[HISS] monoclinic HfO2 (P2_1/c), niobium–vacancy defect pair (Nb_Hf–V_O), O site with 4 Hf ligands, mean bond length 2.20 Å, net spin moment 0 μB when the charge is +1 and 1 μB when it is 0 (remark: such values missed their lab check): Eem^vert (e⁻ capture, initial q = +1) = 1.35 eV, vertical photoionization energy for electron emission from charge state 0 = 3.10 eV
[DD-r2SCAN] ZnGaInO4 (P2/m), phosphorus at the oxygen position, ordered cation sublattice, most stable configuration taken separately for each charge state (remark: its two charges lie on unlike sites or axes; not checked against measurements): (+1/-1) defect level above the top of the valence band = 3.11 eV, ∂(ε(+1/-1) − E_VBM)/∂P = -3 meV/GPa, pressure coefficient of the (+1/-1) transition level relative to the conduction band, as depth below the CBM = 26 meV/GPa
[PBEsol (partly with r2SCAN force constants) + T-matrix] GaN, lanthanum at the gallium position, neutral charge state (remark: not checked against measurements; from a small supercell, whose images affect the defect strongly): ν_res for phonon scattering = 2.5 THz
[LAK] SnAuNa (Pnma), r²SCAN geometry, b < a < c setting: product of bulk resistivity and electron mean free path for current along a, with constant mean free path = 38.8 ×10⁻¹⁶ Ω m², ρ₀λ product along b (constant mean free path approximation) = 20.2 ×10⁻¹⁶ Ω m², resistivity–mean free path product for transport along c, constant-λ approximation = 23.4 ×10⁻¹⁶ Ω m², ρλ (constant λ, from direction-averaged σ) = 25.4 ×10⁻¹⁶ Ω m²
[r2SCAN on r2SCAN+rVV10 geometries] α-cristobalite SiO2(101) with 4.9 Si-CH3 per nm², surface Si atom (bonded to 3 O, and to N of the adsorbate; 2.1 Å below the adsorbate-free surface's top heavy atom) beside reacted Sn(NMe2)4 (split into C7H21N3Sn (with CH3 from the slab, with no bond to the surface) and C2H6N (on Si)), coverage 0.61 per nm² (remark: other products may be lower): net Bader charge of the silicon atom in the ground state = 3.20 e, QTAIM charge of Si in the presence of the core hole, including the hole's charge = 3.40 e
[rev-vdW-DF2//r2SCAN+rVV10] β-phase Si3N4(0001) covered by 6.0 OH and 6.0 NH per nm², MoCl5 adsorbed on a full inhibitor layer of (dimethylamino)trimethylsilane (bound by SiMe3(NMe2) + H* → SiC3H9* + C2H7N; 2.0 per nm²), surface cell area 1.50 nm² (remark: not checked against measurements; the slab has a lower form): molecular E_ads, negative for exothermic adsorption = -0.36 eV
[HSE06] monoclinic ZrO2, hydrogen–hydrogen defect pair (H_i–H_i), charge -1, spin 1/2, about C1 symmetry, nucleus: Zr with 7 O at 2.05 to 2.28 Å, 5.72 Å from the atom with the most spin (remark: hardly checked against measurements for such a metal; this charge is never the stable one; the orbital term is left out, and may be large; the isotropic part lacks core polarization): ⁹¹Zr anisotropic hyperfine coupling constant b (A∥ = a + 2b) = 0.31 MHz
[r2SCAN+rVV10] 2H-MoTe2 (P6_3/mmc), hafnium at the molybdenum position (remark: the spin is unsure): number of unpaired spins in charge state -1 = 1, number of unpaired spins in charge state -2 = 0.0, m_loc(Hf), q = -1, PAW-sphere projection = 0.06 μB